vdW-DF2 predicts that Mg₃N₈Si₂Sn₂Zn (space group C2) (remark: doubtful: it includes the strain energy of another functional's geometry) has an excess enthalpy over a mechanical mixture of I-4 Mg₂SnSiN₄ and I-4 Zn₂SnSiN₄ of -2.802 meV atom⁻¹.